DFT results

HSE06 predicts that TiSnF<sub>8</sub> (space group No. 3) has a computed minimum vertical gap between the valence and conduction bands of 6.35 eV. r2SCAN+rVV10 gives CsLiHgS<sub>2</sub> (space group No. 67) a computed minimum vertical gap between the valence and conduction bands of 1.93 eV.